DFT results

| Compound | Symmetry | Theory | Remark | Result |
|---|---|---|---|---|
| Cs2MnPdBr6 | Fm-3m | r2SCAN+U+rVV10 | - | electron occupation of the 5p subshell per cesium atom 6.0; band center ε_5p − E_VBM of occupied Cs states -6.84 eV; electron occupation of the 3d subshell per manganese atom 5.2; band center ε_3d − E_VBM of occupied Mn states -3.51 eV; electron occupation of the 4d subshell per palladium atom 8.8; band center ε_4d − E_VBM of occupied Pd states -2.10 eV |
| MnBO3 | P-1 | hybrid DFT (HSE06) | - | calculated minimum direct band gap 1.30 eV |
| Na2MnCrTe4 | P2/m | r2SCAN+rVV10 | - | formation energy per atom -0.72 eV per atom |
| NiPt4Zn5 | P4/mmm | DFT (r2SCAN) | - | K0 192 GPa |
| Y2MgIr4Si3 | P-4m2 | DFT (r2SCAN) | - | 450 nm reflectance 54 %; 550 nm reflectance 46 %; 633 nm reflectance 50 %; 650 nm reflectance 50 % |
| Y4Rh7Sb6 | Im-3m | DFT (r2SCAN) | - | 450 nm reflectance 43 %; 550 nm reflectance 50 %; 633 nm reflectance 54 %; 650 nm reflectance 54 % |
| Sr2Ca3Mg2 | Cmmm | DFT (r2SCAN) | - | calculated density 2.02 g/cm³ |
| Hf6ZnSn2 | P-62m | DFT (r2SCAN) | metallic, and in good metals electrons carry most of the heat | K/G 1.79; longitudinal wave speed cL 4.23 km/s; shear sound velocity 2.39 km/s; Debye velocity 2.66 km/s; θ_Debye 286 K; lower limit of lattice thermal conductivity 0.65 W m-1 K-1 |
| Cs2ReF6 | P-3m1 | DFT (r2SCAN) | - | pressure derivative of the band gap -14.4 meV/GPa; calculated V(dE_g/dV) 0.36 eV; calculated V(∂Eg^dir/∂V) 0.29 eV; d(log moment)/d(log volume) 0.01; hydrostatic bulk modulus 25.1 GPa |
| Ba2LaPuO6 | P21/c | r2SCAN+U | - | magnitude of ms(Pu) with SOC 2.61 μ_B |
| FrAuCl4 | C2/c | r2SCAN+rVV10 | - | mean Fr Bader volume 40.8 Å3; mean Au Bader volume 21.2 Å3; mean Cl Bader volume 31.0 Å3 |
| AuSbSe | Pca21 | r2SCAN+rVV10 | - | electron occupation of the 5d subshell per gold atom 9.5; band center ε_5d − E_VBM of occupied Au states -4.63 eV; electron occupation of the 5s subshell per antimony atom 1.8; band center ε_5s − E_VBM of occupied Sb states -8.98 eV; electron occupation of the 5p subshell per antimony atom 3.1; band center ε_5p − E_VBM of occupied Sb states -3.25 eV |
| HfRh4 | I4/m | DFT (r2SCAN) | metallic, and in good metals electrons carry most of the heat | K/G 2.17; longitudinal wave speed cL 5.41 km/s; shear sound velocity 2.89 km/s; Debye velocity 3.23 km/s; θ_Debye 391 K; lower limit of lattice thermal conductivity 1.0 W m-1 K-1 |
| double perovskite Ba2CaTeO6 | - | DFT (r2SCAN) | - | effective mass of electrons 0.50 m_0 |
| Mg2ZnRuO6 | R3 | DFT (r2SCAN) | - | V/N 10.4 Å³/atom |
| Pd8Ge2S | C2/m | DFT (r2SCAN) | - | free-carrier plasma frequency 3.81 eV; square root of the mean-square Fermi velocity 4.95 ×10⁵ m/s; ρ·λ 17.9 ×10⁻¹⁶ Ω m²; smallest intraband plasma frequency 2.96 eV; largest principal plasma frequency 4.45 eV; ρ × λ (best axis) 15.3 ×10⁻¹⁶ Ω m² |